The (010) surface of MgAlON in Pca2_1 (terminated by MgO over AlN, from the bulk band edges) was studied in HSE06, where its IP equals 4.82 eV.

The H(i) defect in cubic Mg2Ge was studied in r²SCAN with HSE06 band edges, where its (1+/1−) charge transition level above the VBM equals 0.33 eV and its (1+/1−) charge transition level below the CBM equals 0.18 eV.

The Si(Ga) defect in Y4Ga2O9 in P2_1/c (Wyck. 4e, frac. coords [0.45, 0.17, 0.12]) was studied in HSE06, where its (1+/1−) charge transition level above the VBM equals 4.25 eV and its (1+/1−) charge transition level below the CBM equals 1.09 eV.

The Al(Mg) defect in stannite Cu2MgSnS4 (in the growth limit that most favours this defect) was studied in r²SCAN with HSE06 band edges (remark: further charges may be stable), where its midgap formation energy equals 0.42 eV.

V(Ga)-mediated In(Ga) diffusion in wurtzite GaN (3- charge state) was studied in r²SCAN (remark: this method missed its lab check), where its (0 0 1) in-plane migration barrier equals 2.13 eV.

The (011) surface of PbS in Pnma (terminated by S over Pb) was studied in r²SCAN+rVV10, where its vertical relaxation of surface sulfur (negative towards the centre of the slab) equals -0.22 Å.

The (10-1) surface of Ir3Si5 in P2_1/c (terminated by 4 Si over Ir, from the bulk band edges) was studied in r²SCAN, where its IP equals 5.06 eV.

The Cl(O) defect in BaMo4O8(PO4)2 in I-42m (crystallographic site 8i, (x, y, z) = (0.14, 0.14, 0.22)) was studied in r²SCAN with HSE06 band edges (remark: further charges may be stable), where its number of unpaired electrons per defect of charge +1 equals 0.00, its number of unpaired electrons per defect of charge 0 equals 1 and its number of unpaired electrons per defect of charge -1 equals 2.

The (40-1) surface of C9H6CoN6O2 in C2/m (terminated by N (out of C2H4N) over 3 N (out of C2N3), 2 C (out of C2N3), H2N, N, 2 O, C, C2H4 (out of C2H4N) and 2 C, from the bulk band edges) was studied in r²SCAN+rVV10, where its IP equals 5.69 eV.

Within r²SCAN, the neutral v(As) defect in CdSiAsP in I2_12_12_1 (μ_As at the As-rich limit) is found to have a formation energy without structural relaxation of 3.27 eV and a change in net magnetic moment of 1 μ_B.

Within r²SCAN with HSE06 band edges, the Zn(i) defect in Zn2TiO4 in P4_322 (remark: further charges may be stable) is found to have a number of unpaired electrons per defect of charge +2 of 0.00 and a number of unpaired electrons per defect of charge +1 of 1.

Chromium hopping between interstitial positions in α-quartz GeO2 in P3_121 (2+ charge state, unpaired electrons: 4) was studied in r²SCAN, where its migration energy (Em) parallel to [0 0 1] equals 0.40 eV and its upper limit of the migration energy for three-dimensional diffusion equals 1.24 eV.

The Cd(Cu) defect in CuC2N3 in Cmcm was studied in r²SCAN+rVV10 with HSE06 band edges, where its number of unpaired electrons per defect of charge +1 equals 0.00, its number of unpaired electrons per defect of charge 0 equals 1 and its number of unpaired electrons per defect of charge -1 equals 0.00.

Within r²SCAN+rVV10, a dilute Si impurity in Hf3Te2 in I4/mmm (remark: it replaces Te) is found to have a ΔH_sol at saturation of 2.33 eV and a ΔV of -3.2 Å³ per solute atom.

The (10-12) surface of SrMg2Sb2 in P-3m1 (terminated by half a plane of Sr over Mg) was studied in r²SCAN+rVV10, where its half the trace of the surface stress tensor (tensile positive) equals 0.1 N/m.

A vanadium antisite on the indium site in InVO4 in Cmcm was studied in HSE06, where its (2+/1+) charge transition level above the VBM equals 0.72 eV, its (2+/1+) charge transition level below the CBM equals 3.99 eV, its (1+/0) charge transition level above the VBM equals 2.25 eV, its (1+/0) charge transition level below the CBM equals 2.46 eV, its (0/1−) charge transition level above the VBM equals 4.02 eV and its (0/1−) charge transition level below the CBM equals 0.69 eV.